formula & space group & theory & result \\
\hline
Rh$_{2}$Ga$_{9}$ & Pc & r²SCAN & shear modulus 52.7 GPa; Young's modulus 135 GPa; Poisson ratio 0.28; density 7.72 g/cm³; hydrostatic bulk modulus 98.6 GPa; universal anisotropy index 0.39 \\
Cs$_{2}$NaLuI$_{6}$ & Fm$\bar{3}$m & r²SCAN & r2SCAN gap without the coupling 3.81 eV \\
Y$_{2}$CuGaGe$_{2}$ & Pmm2 & r²SCAN & states at the Fermi level 0.38 per eV per atom \\
V$_{2}$CuAu & P4mm & r²SCAN & elastic constant (C11) 198 GPa; elastic constant (C12) 125 GPa; elastic constant (C13) 106 GPa; elastic constant (C33) 227 GPa; elastic constant (C44) 67.0 GPa; elastic constant (C66) 120 GPa \\
Lu3U2O10 & C2/m & HSE & calculated least direct gap 1.76 eV \\
Ba2YbAmO6 & C2/m & r²SCAN & sizes of spin moments (with spin-orbit coupling, Yb) 0.84 μB; sizes of spin moments (with spin-orbit coupling, Am) 3.77 μB \\
LiZn$_{3}$F$_{8}$ & Cm & r²SCAN & field gradient Vzz (Li) 0.04 ×10²¹ V/m²; field gradient's asymmetry (Li) 0.67; quadrupole coupling size (Li) 0.041 MHz; highest NQR line (Li) 0.022 MHz \\
V$_{4}$Ru$_{4}$Pt$_{5}$ & I4/m & r²SCAN & states at the Fermi level 0.77 per eV per atom \\
YMgInAl & Pmmm & r²SCAN & colour CIELAB (L*) 84; colour CIELAB (a*) -2; colour CIELAB (b*) -1; colour CIELAB (C*) 2 \\
Ca2YAgS4 & P2/m & r²SCAN & energy above hull 47 meV/atom; cohesive energy 4.84 eV/atom; density 3.78 g/cm³ \\
AsN2Se2 & C2/m & r2SCAN+rVV10 & states at the Fermi level 0.38 per eV per atom \\
ZnFeSnO$_{4}$ & Imma & r2SCAN+U & bulk modulus 159 GPa \\